1. Mg2CdZn2Se5 in I-4m2: PET-OMAD-S (machine-learned potential) Hill shear modulus 18.20 GPa, Hill-averaged Young's modulus 49.03 GPa, elastic stiffness coefficient c11 83.66 GPa, elastic stiffness coefficient c12 29.36 GPa, elastic stiffness coefficient c13 45.93 GPa, elastic stiffness coefficient c33 70.23 GPa
2. BaPbHfZrO6 in Cm: MACE-MPA-0+D3(BJ) (machine-learned potential) Hill shear modulus 37.39 GPa, Hill-averaged Young's modulus 103.1 GPa, highest zone-center phonon frequency of the computed cell 763.3 cm^-1, mixing energy relative to BaPbHf2O6 and BaPbZr2O6 in the Imm2 structure 0.247 meV/atom, Poisson's ratio (Voigt–Reuss–Hill average) 0.379, longitudinal acoustic velocity (polycrystalline average) 4.865 km s⁻¹
3. YLiSe2 in P-3m1, No. 164: PET-OMat-S+D3(BJ) (machine-learned potential) Hill shear modulus 29.66 GPa, Hill-averaged Young's modulus 72.69 GPa, elastic stiffness coefficient c11 99.09 GPa, elastic stiffness coefficient c12 29.77 GPa, elastic stiffness coefficient c13 14.25 GPa, elastic stiffness coefficient c33 85.90 GPa
4. YScBi2O8 in P2: MACE-MPA-0 (machine-learned potential) Hill shear modulus 49.93 GPa, Hill-averaged Young's modulus 131.9 GPa, highest zone-center phonon frequency of the computed cell 591.4 cm^-1, mixing energy relative to YBiO4 and ScBiO4 in the P2/c structure 14.44 meV/atom, Poisson's ratio (Voigt–Reuss–Hill average) 0.321, longitudinal acoustic velocity (polycrystalline average) 5.298 km s⁻¹
5. SnGeSe4 in C2/m, No. 12: DFT-LDA Hill shear modulus 17.39 GPa, Hill-averaged Young's modulus 45.59 GPa, Poisson's ratio (Voigt–Reuss–Hill average) 0.311
6. Cs2Ac2SeS3 in Pm: PET-OMat-S (machine-learned potential) Hill shear modulus 17.74 GPa, Hill-averaged Young's modulus 44.74 GPa, highest zone-center phonon frequency of the computed cell 221.9 cm^-1, mixing energy relative to CsAcS2 and CsAcSe2 in the R-3m structure 3.093 meV/atom, Poisson's ratio (Voigt–Reuss–Hill average) 0.261, longitudinal acoustic velocity (polycrystalline average) 3.281 km s⁻¹
7. Ge in P4_2/mnm, No. 136: DFT-LDA Hill shear modulus 35.99 GPa, Hill-averaged Young's modulus 90.18 GPa, energy relative to the diamond cubic phase 108.8 meV/atom, Poisson's ratio (Voigt–Reuss–Hill average) 0.253, estimated Vickers hardness (empirical correlation) 5.434 GPa [expt.: Ge (Fd-3m): shear modulus = 53.82 GPa (298 K, quasi-isotropic), Young's modulus = 132 GPa, Poisson's ratio = 0.28; Ge (diamond, Fd-3m): Knoop hardness = 800 kgf/mm² (298 K)]
8. Pb3SnS2Se2 in R-3m, No. 166: DFT (PBEsol) Hill shear modulus 30.79 GPa, Hill-averaged Young's modulus 78.18 GPa, elastic stiffness coefficient c11 95.65 GPa, elastic stiffness coefficient c12 29.28 GPa, elastic stiffness coefficient c13 44.77 GPa, elastic stiffness coefficient c33 80.14 GPa
9. In5P2AsBi2 in R3m: MACE-MPA-0 (machine-learned potential) Hill shear modulus 13.83 GPa, Hill-averaged Young's modulus 37.75 GPa, elastic stiffness coefficient c11 64.49 GPa, elastic stiffness coefficient c12 34.72 GPa, elastic stiffness coefficient c13 35.14 GPa, elastic stiffness coefficient c33 81.85 GPa
10. Cs4K2Rb2Se3S in Fmm2, No. 42: PET-MAD-S 1.6+D3(BJ) (machine-learned potential) Hill shear modulus 4.90 GPa, Hill-averaged Young's modulus 13.30 GPa, highest zone-center phonon frequency of the computed cell 155.1 cm^-1, mixing energy relative to Cs2KRbS2 and Cs2KRbSe2 in the P-4m2 structure 2.033 meV/atom, Poisson's ratio (Voigt–Reuss–Hill average) 0.358, longitudinal acoustic velocity (polycrystalline average) 2.575 km s⁻¹
11. Mg2Zn3Se5 in R3m, No. 160: DFT (PBEsol) Hill shear modulus 20.91 GPa, Hill-averaged Young's modulus 55.86 GPa, elastic stiffness coefficient c11 87.93 GPa, elastic stiffness coefficient c12 43.89 GPa, elastic stiffness coefficient c13 35.93 GPa
12. TaNb3Sn2 in Amm2: PET-OMat-S (machine-learned potential) Hill shear modulus 75.41 GPa, Hill-averaged Young's modulus 194.0 GPa, Poisson's ratio (Voigt–Reuss–Hill average) 0.286, longitudinal acoustic velocity (polycrystalline average) 5.027 km s⁻¹, isotropic aggregate V_S 2.751 km s⁻¹, θ_D from the mean sound velocity 340.1 K
13. Cu2CdSiS4 in I-42m, No. 121: r2SCAN meta-GGA Hill shear modulus 31.55 GPa, Hill-averaged Young's modulus 83.86 GPa, elastic stiffness coefficient c11 112.9 GPa, elastic stiffness coefficient c12 72.95 GPa, elastic stiffness coefficient c13 66.89 GPa
14. Ca2SiSe2S2 in Cc: PET-OMat-S (machine-learned potential) Hill shear modulus 17.06 GPa, Hill-averaged Young's modulus 43.74 GPa, highest zone-center phonon frequency of the computed cell 517.2 cm^-1, mixing energy relative to Ca2SiS4 and Ca2SiSe4 in the Ama2 structure -6.858 meV/atom, Poisson's ratio (Voigt–Reuss–Hill average) 0.282, longitudinal acoustic velocity (polycrystalline average) 4.240 km s⁻¹
15. YCoF6 in R-3, No. 148: MACE-MPA-0 (machine-learned potential) Hill shear modulus 13.42 GPa, Hill-averaged Young's modulus 22.98 GPa, elastic stiffness coefficient c11 30.34 GPa, elastic stiffness coefficient c12 -20.48 GPa, elastic stiffness coefficient c13 0.42 GPa, elastic stiffness coefficient c33 44.95 GPa
16. fluorite-type PtSn2 in Fm-3m, No. 225: PET-OMAD-S (machine-learned potential) Hill shear modulus 14.30 GPa, Hill-averaged Young's modulus 40.81 GPa, elastic stiffness coefficient c11 122.8 GPa, elastic stiffness coefficient c12 77.64 GPa, elastic stiffness coefficient c44 10.46 GPa, Poisson's ratio (Voigt–Reuss–Hill average) 0.427
17. Na3Ba2CaP2Bi in Amm2, No. 38: PET-MAD-S 1.6 (machine-learned potential) Hill shear modulus 24.61 GPa, Hill-averaged Young's modulus 59.45 GPa, Poisson's ratio (Voigt–Reuss–Hill average) 0.208, longitudinal acoustic velocity (polycrystalline average) 3.983 km s⁻¹, isotropic aggregate V_S 2.419 km s⁻¹, θ_D from the mean sound velocity 259.9 K
18. BaAu2Ga in R-3m, No. 166: SevenNet-l3i5 (machine-learned potential) Hill shear modulus 13.00 GPa, Hill-averaged Young's modulus 36.00 GPa, elastic stiffness coefficient c11 73.38 GPa, elastic stiffness coefficient c12 49.34 GPa, elastic stiffness coefficient c13 37.43 GPa, elastic stiffness coefficient c33 73.05 GPa
19. SrZnSi in I4_1md, No. 109: PET-MAD-S 1.6 (machine-learned potential) Hill shear modulus 38.17 GPa, Hill-averaged Young's modulus 92.59 GPa, elastic stiffness coefficient c11 94.38 GPa, elastic stiffness coefficient c12 33.41 GPa, elastic stiffness coefficient c13 24.58 GPa, elastic stiffness coefficient c33 132.9 GPa
20. Ag2CS3 in P2_1/m, No. 11: SevenNet-0 (machine-learned potential) Hill shear modulus 6.50 GPa, Hill-averaged Young's modulus 17.87 GPa, highest zone-center phonon frequency of the computed cell 857.4 cm^-1, Poisson's ratio (Voigt–Reuss–Hill average) 0.375, longitudinal acoustic velocity (polycrystalline average) 2.787 km s⁻¹, isotropic aggregate V_S 1.245 km s⁻¹
21. Sn2Sb2Te5 in P-3m1, No. 164: rVV10 Hill shear modulus 22.97 GPa, Hill-averaged Young's modulus 57.10 GPa, elastic stiffness coefficient c11 72.66 GPa, elastic stiffness coefficient c12 18.48 GPa, elastic stiffness coefficient c13 26.22 GPa
22. Cs2Ca2SbBi in P4mm, No. 99: SevenNet-0 (machine-learned potential) (remark: doubtful: it relaxed to a cell whose proportions differ from the given one's by over 8%) Hill shear modulus 8.95 GPa, Hill-averaged Young's modulus 23.30 GPa, elastic stiffness coefficient c11 29.35 GPa, elastic stiffness coefficient c12 17.37 GPa, elastic stiffness coefficient c13 13.81 GPa, elastic stiffness coefficient c33 27.88 GPa
23. MgCdHg3S5 in R3m: DFT (PBEsol) Hill shear modulus 16.42 GPa, Hill-averaged Young's modulus 45.13 GPa, elastic stiffness coefficient c11 88.84 GPa, elastic stiffness coefficient c12 49.69 GPa, elastic stiffness coefficient c13 42.49 GPa
24. Cs3RbNa2As2 in P3m1, No. 156: PET-OMAD-S (machine-learned potential) Hill shear modulus 7.29 GPa, Hill-averaged Young's modulus 18.35 GPa, elastic stiffness coefficient c11 26.27 GPa, elastic stiffness coefficient c12 11.51 GPa, elastic stiffness coefficient c13 8.34 GPa, elastic stiffness coefficient c33 13.31 GPa